| Formula | Space group | Case | Method | Result |
|---|---|---|---|---|
| ScPd3B | Pm-3m | on the lattice of LaPd3B | HISS | calculated band gap E<sub>g</sub> 0.00 eV |
| Mo<sub>2</sub>IrNiSi<sub>2</sub> | F-43m, no. 216 | - | AM05 | electronic DOS in a window of about ±0.4 eV centered on the Fermi energy 0.959 states/eV per atom |
| TaAgZn6 | P4/mmm | - | r²SCAN | mass density 9.495 g/cc; mean NN distance 2.715 angstrom; a 4.064 angstrom; c 7.213 angstrom; mean Ta-site bond distance (CN = 12) 2.771 angstrom |
| BeCu<sub>2</sub>SiS<sub>4</sub> | Ama2, no. 40 | - | r2SCAN+D3(BJ) | formation enthalpy -0.76 eV per atom |